Simulation summary

| formula | case | theory | remark | harmonic frequency [cm^-1] |
|---|---|---|---|---|
| OH-terminated amorphous SiO₂ (4.1 OH nm⁻²) | band of the C-C stretch of CH3 bonded to C (mixed with the N-C stretch of CH3 bonded to N; the higher in wavenumber of 2 such; one mode per cell) at the reacting site before the step (O)2Hf(NEtMe)2* + H2O → (O)2Hf(NEtMe)(OH)* + HNEtMe (earlier: Hf(NEtMe)4 binds at O-H and loses NEtMe as HNEtMe, then the grafted group loses NEtMe as HNEtMe to another O-H), 1.5 nm² cell | rev-vdW-DF2 | such values missed their lab check in r2SCAN+rVV10; one small patch, and a learned potential made the glass | 1023 |